Compound, Case, Theory, Remark, Result
"indium zinc oxide (amorphous, 2 In per 1 Zn)", "O atom (bonded to 2 In and 2 Zn; 3.19 Å from the defect) at interstitial H (charge -1; as H on metal; nearest metals In at 1.8 Å, In at 1.9 Å, In at 3.0 Å, In at 3.4 Å and Zn at 3.7 Å)", DFT-r2SCAN, such values missed their lab check; a learned potential made the glass; usually not the lowest form at this charge; includes a lasting rearrangement of the glass, ¹⁷O quadrupolar coupling constant C_Q 1.63 MHz; asymmetry parameter of the nuclear quadrupole interaction 0.46
amorphous oxide with a metal composition of In:Ga:Zn = 2:3:1, "O atom (bonded to 1 In and 2 Ga; 3.08 Å from the defect) at an O vacancy holding two H (charge 0; as two H on metals; the missing O was bonded to 1 In and 2 Ga; nearest metals In at 1.9 Å, Ga at 2.0 Å, Ga at 2.5 Å, Ga at 3.2 Å and Ga at 3.6 Å)", LAK on r2SCAN geometries, such values missed their lab check; a learned potential made the glass; includes a lasting rearrangement of the glass, ¹⁷O quadrupolar coupling constant C_Q 4.06 MHz
amorphous Ga-Zn oxide (Ga:Zn = 1:1), "O atom (neighbours Ga at 1.88 Å (which has 4 O), Zn at 1.91 Å (4 O), Zn at 1.94 Å (4 O), Zn at 2.35 Å (4 O); 2.41 Å from the defect) at interstitial H (charge -1; as H on metal; nearest metals Zn at 1.7 Å, Ga at 1.8 Å, Zn at 2.6 Å, Ga at 2.7 Å and Zn at 2.7 Å)", HSE06 on r2SCAN geometries, such values missed their lab check; a learned potential made the glass; usually not the lowest form at this charge, ¹⁷O quadrupolar coupling constant C_Q 3.59 MHz; asymmetry parameter of the nuclear quadrupole interaction 0.38
"gallium zinc oxide (amorphous, 1 Ga per 5 Zn)", "O atom (bonded to 1 Ga and 2 Zn; 3.09 Å from the defect) at an O vacancy (charge 0; the missing O was bonded to 1 Ga and 3 Zn; nearest metals Zn at 1.4 Å, Zn at 1.8 Å, Zn at 1.9 Å, Ga at 3.0 Å and Zn at 3.4 Å)", HSE06 on r2SCAN geometries, such values missed their lab check; a learned potential made the glass; includes a lasting rearrangement of the glass, ¹⁷O quadrupolar coupling constant C_Q -4.56 MHz
amorphous oxide with a metal composition of In:Ga:Zn = 1:4:1, "O atom (bonded to 3 Ga; 2.57 Å from the defect) at interstitial H (charge -1; as H on metal; nearest metals Ga at 1.6 Å, Ga at 1.8 Å, Zn at 2.8 Å, Ga at 3.1 Å and In at 3.2 Å)", LAK on r2SCAN geometries, such values missed their lab check; a learned potential made the glass; usually not the lowest form at this charge, ¹⁷O quadrupolar coupling constant C_Q 5.75 MHz
amorphous InGaZnO4 (cooled at 3 K/ps), "O atom (bonded to 2 In and 1 Ga; 3.37 Å from the defect) at an O vacancy holding one H (charge -1; as H on metal; the missing O was bonded to 2 In and 1 Zn; nearest metals In at 1.8 Å, In at 1.9 Å, Zn at 2.2 Å, Ga at 3.3 Å and Zn at 3.5 Å)", HSE06 on r2SCAN geometries, "such values missed their lab check; a learned potential made the glass; it may ionize in a larger cell; metals trap two of the electrons, and in HSE06 such forms are almost never as stable as charge +1", ¹⁷O quadrupolar coupling constant C_Q 5.86 MHz
amorphous Ga2O3, "O atom (bonded to 3 Ga; 3.00 Å from the defect) at interstitial H (charge +1; as a hydroxyl; nearest metals Ga at 2.3 Å, Ga at 2.4 Å, Ga at 2.7 Å, Ga at 2.7 Å and Ga at 3.0 Å)", HSE06 on r2SCAN geometries, such values missed their lab check; a learned potential made the glass, ¹⁷O quadrupolar coupling constant C_Q 4.66 MHz
"indium zinc oxide (amorphous, 1 In per 3 Zn)", "O atom (bonded to 2 In and 2 Zn; 2.63 Å from the defect) at an O vacancy (charge 0; the missing O was bonded to 1 In and 3 Zn; nearest metals Zn at 1.5 Å, Zn at 1.5 Å, In at 2.1 Å, Zn at 2.5 Å and Zn at 3.0 Å)", DFT-r2SCAN, such values missed their lab check; a learned potential made the glass; it may ionize in a larger cell, ¹⁷O quadrupolar coupling constant C_Q 3.80 MHz; asymmetry parameter of the nuclear quadrupole interaction 0.58
"gallium zinc oxide (amorphous, 2 Ga per 1 Zn)", "O atom (bonded to 2 Ga and 1 Zn; 3.11 Å from the defect) at an O vacancy (charge 0; the missing O was bonded to 3 Ga; nearest metals Ga at 1.4 Å, Ga at 2.2 Å, Ga at 2.8 Å, Zn at 3.3 Å and Ga at 3.3 Å)", HSE06 on r2SCAN geometries, such values missed their lab check; a learned potential made the glass, ¹⁷O quadrupolar coupling constant C_Q 4.65 MHz
"indium zinc oxide (amorphous, 1 In per 2 Zn)", "O atom (bonded to 1 In and 2 Zn; 2.85 Å from the defect) at interstitial H (charge -1; as H on metal; nearest metals Zn at 1.6 Å, In at 1.8 Å, Zn at 2.3 Å, Zn at 3.3 Å and In at 3.4 Å)", LAK on r2SCAN geometries, such values missed their lab check; a learned potential made the glass; usually not the lowest form at this charge, ¹⁷O quadrupolar coupling constant C_Q 3.33 MHz
amorphous oxide with a metal composition of In:Ga:Zn = 3:1:1, "O atom (bonded to 2 In and 2 Ga at 1.89 to 2.44 Å), defect-free, quenched sample 8", r2SCAN with semicore states, such values missed their lab check; a learned potential made the glass, ¹⁷O quadrupolar coupling constant C_Q -3.24 MHz
amorphous oxide with a metal composition of In:Ga:Zn = 10:1:1, "O atom (bonded to 3 In; to 3 In and 1 Zn without the defect; 3.22 Å from the defect) at an O vacancy with one H 2.6 Å away (charge -1; as H on metal; the missing O was bonded to 3 In; the metals nearest to the vacant site are In at 1.9 Å, In at 2.2 Å, In at 2.3 Å, In at 2.9 Å and Zn at 3.2 Å)", HSE06 on r2SCAN geometries, "such values missed their lab check; a learned potential made the glass; it may ionize in a larger cell; metals trap two of the electrons, and in HSE06 such forms are almost never as stable as charge +1", ¹⁷O quadrupolar coupling constant C_Q 3.01 MHz